NbNiGe [P4/nmm] by PET-OMat-S (machine-learned potential) => lowest q = 0 optical phonon frequency ν_opt (minus sign if imaginary) 106.0 cm^-1
LaGaOSeS [P21/m] by MACE-MPA-0 (machine-learned potential) => formation enthalpy -1.90 eV atom⁻¹
GdIr2Ga2 [I4/mmm], +1% [001] uniaxial strain by HSE06 => calculated band gap E_g 0.00 eV
BeZn2Se3 [Imm2] by BLYP+U => low-frequency dielectric constant 10.4